First-principles data

Calculations on intact adsorbed SnCl4 on bare NiSi(010), in the setting Pnma, whose b is the shortest axis (coverage 0.89 per nm²) with r2SCAN on r2SCAN+rVV10 geometries (remark: the thin slab distorts; the surface is metastable, as it has a lower form; partly dissociated, with a bond stretched by over 18%; at best metastable, as a reacted form is lower) yield a work function with the adsorbate present of 5.19 eV. With ωB97X-D3(BJ), we obtain for gaseous Sc(OH)2⁺ (singlet, cation of: dihydroxoscandium) a zero-point energy E_ZP of 0.717 eV, a min. harmonic vib. freq. of 154 cm⁻¹ and a highest harmonic vibrational frequency of 3910 cm⁻¹. Calculations on the reaction Ir(cyclo[C(CHCH3)CHCHCHCH])* → Ir* + cyclo[C(CHCH3)CHCHCHCH]* on Ir(111) precovered with 5.8 O per nm² (1.03 nm² cell) with r2SCAN+rVV10//rev-vdW-DF2 (remark: this method puts whole depositions too far uphill) yield a ΔE_r (each adsorbed species calculated separately) of -0.32 eV. Calculations on a rearranged form of amorphous HfO2 with F, after replacing 3.3 O per nm² by 2 F each (1.20 nm² cell) with r2SCAN+rVV10 (remark: a rebuilt layer, which a real surface needn't reach; one patch of a glass that a learned potential made; the slab may be too thin) yield a mean Bader charge before modification of surface Hf bonded to 2 F of the added atoms of 2.73 e, a ⟨q_Bader⟩ after modification, surface Hf coordinated by 2 added F of 2.81 e, an average bond length d_avg of unbroken back bonds to F and O (pre-modification, surface Hf that bonds to 2 added F) of 2.104 Å and a mean bond length of the unbroken Hf–F and Hf–O backbonds after surface modification (surface Hf bound to 2 of the added F atoms) of 2.109 Å.